Formula; Symmetry; Case; Functional; Remark; Result; experiment
HfTiAl; P6₃/mmc, No. 194; -; DFT-PBEsol; -; magnetic moment 0.00 μ_B/atom; -
takedaite (tricalcium diborate); -; (101̄4)-oriented surface; DFT-r2SCAN; -; surface energy 0.83 J m⁻²; -
Na₃Sr₂TaO₆; C2/m, No. 12; -; PBE0; -; static ε_r 13.5; -
Fe₂(PO₄)Cl; C2/c, No. 15; -; r2SCAN+U; -; E_f -1.99 eV atom⁻¹; -
Sc3As2S; Immm; -; DFT-r2SCAN; -; "shear modulus μ 67 GPa; modulus of elasticity in tension 162 GPa"; -
PtGaGe; Pnma; -; DFT-r2SCAN; -; "width of the photon-energy interval showing hyperbolic behaviour 0.00 eV; CIELAB chroma C*_ab 3; L* colour parameter 83; a* (redness/greenness) 1; b* color value (+ yellow, − blue) 3; lowest of the three principal plasma energies 4.43 eV"; -
ScTe5; P21/c; -; DFT-r2SCAN; -; magnetic moment 0.00 μ_B/atom; -
strontium metaniobate (SrNb₂O₆); Pbcn, No. 60; (010)-oriented surface; DFT-r2SCAN; -; surface energy 0.83 J m⁻²; -
Mn₆Ga₂C; Fm3̄m, No. 225; -; DFT-r2SCAN; -; "shear modulus μ 66 GPa; modulus of elasticity in tension 164 GPa"; -
Ga₃SiCN₃; Pm, No. 6; -; an optimally tuned hybrid with spin-orbit coupling; -; theoretical energy band gap 4.25 eV; -
α-lithium aluminum oxide; R3̄m, No. 166; -; r2SCANh; -; static ε_r 10.8; -
betaII-lithium iron silicate; -; (110)-oriented surface; DFT-r2SCAN; -; surface energy 0.69 J m⁻²; -
thiospinel CuIr₂S₄; -; wavelength: 633, thickness: 10; r2SCAN+rVV10, for the best-conducting or the mean polarisation; -; energy ħω_pl of the lowest plasma resonance (highest-conductivity or mean polarisation) 1.04 eV; -
NiRh2Zn3; P4/mmm; -; DFT-r2SCAN; -; "shear modulus μ 79 GPa; modulus of elasticity in tension 208 GPa"; -
C15 CaPt₂; Fd3̄m, No. 227; -; DFT-r2SCAN; -; incompressibility 148 GPa; -
hafnium tungstate (HfW₂O₈); C2/c, No. 15; -; DFT-r2SCAN; -; incompressibility 106 GPa; HfW2O8 (α, P213): bulk modulus = 69 GPa (298 K)
Sc₄AsSe₃; R3̄m, No. 166; (011̄8)-oriented surface; DFT-r2SCAN; -; surface energy 0.55 J m⁻²; -
wurtsalt ZnZrN2; P3m1; -; r2SCAN+rVV10; -; "density 6.29 g/cm3; energy relative to competing phases -53 meV/atom; cohesive energy 5.49 eV atom⁻¹"; -
AgGa₃As₂Te₂; P4̄m2, No. 115; (114)-oriented surface; r2SCAN+rVV10; -; surface energy 0.55 J m⁻²; -
Mg6Se5S; C2/m; -; DFT-HSE06; -; V/N 19.9 Å³ per atom; -
Zn2SiTe4; I-42m; -; phonons at Γ and the response to a field (r2SCAN); -; "ε_static as supplied to AMSET 10.5; effective polar phonon frequency in energy units 22 meV"; -
CuCoS₄; P2₁/c, No. 14; -; DFT-r2SCAN; the magnetic order is undecided; magnetic moment 0.07 μ_B/atom; -
Th₄Ni₂C₅; Pmmm, No. 47; (112)-oriented surface, non-spin-polarized; DFT-r2SCAN; -; work function φ 2.67 eV; -
Sr3Mg7Ga4; C2/m; -; DFT-r2SCAN; -; room-temperature resistivity 37.9 μΩ·cm; -
BiCu₃Mg₂O₆; R3̄c, No. 167; -; Kwant, on bands from HSE06 with spin-orbit coupling; -; tunnelling current at a reverse bias of 0.3 V 0.9 log₁₀ of A/cm²; -
Sc3NbO; Pm-3m; -; r2SCAN, from the optical spectrum; -; intraband plasma frequency 3.73 eV; -
Mg2SeS; P-4m2; -; DFT-HSE06; -; E_f -1.48 eV atom⁻¹; -
L12-ordered CoPd₃; -; start: r²SCAN; G0W0 from r2SCAN; -; "inelastic lifetime τ of 2 eV electrons in the G0W0 approximation 3.1 fs; electron IMFP at 2 eV (G0W0) 3.5 nm; G0W0 hole lifetime at 2 eV 2.6 fs; G0W0 hole inelastic mean free path at 2 eV 0.8 nm; electron IMFP at 5 eV (G0W0) 2.1 nm; single-shot GW IMFP of majority-spin electrons divided by that of minority-spin electrons at 2 eV 5.3"; -
Ti₂Ni₂In; P4₂/mnm, No. 136; (100)-oriented surface, non-spin-polarized; DFT-r2SCAN; -; surface energy 2.11 J m⁻²; -
Pd5Ge; C2/m; (20-3) surface; DFT-r2SCAN; -; work function φ 4.91 eV; -
Mg2Ge3O8; C2/m; -; DFT-r2SCAN; -; "high-frequency dielectric constant ε_∞ 3.30; wavenumber of the lowest optical phonon at the Γ point 176 cm^-1; highest zone-centre phonon wavenumber with the longitudinal-optical (LO) correction 780 cm^-1"; -
GdIrGe; Pnma, No. 62; -; DFT-r2SCAN; -; "density 12.27 g/cm3; energy relative to competing phases -22 meV/atom; cohesive energy 5.95 eV atom⁻¹; DOS at the Fermi level 0.39 per eV per atom"; -